Calculated properties

| formula | space group | case | theory | remark | result |
|---|---|---|---|---|---|
| monoclinic PdNi$_3$Ag$_2$Sn$_2$ | No. 6 | biaxial ε$_∥$ = +1.5%, (010) plane | revTPSS | - | N(E) within ~0.2 eV of E$_F$ 0.586 states/eV per atom |
| rhombohedral Si$_5$C$_3$Ge$_2$ | No. 160 | at 5 GPa | GFN1-xTB (tight binding) | doubtful: the k-mesh, or the interpolation on it, may be too coarse | N(E) within ~0.2 eV of E$_F$ 0.181 states/eV per atom |
| rhombohedral BiRuO$_3$ | No. 161 | +2.4% uniaxial deformation along [0001], cell otherwise fixed | TPSS | - | N(E) within ~0.2 eV of E$_F$ 0.679 states/eV per atom |
| RuAg | R-3m | on the lattice of CoAg | PBEsol | - | N(E) within ~0.2 eV of E$_F$ 1.127 states/eV per atom; average Fermi velocity 4.187 10⁵ m/s |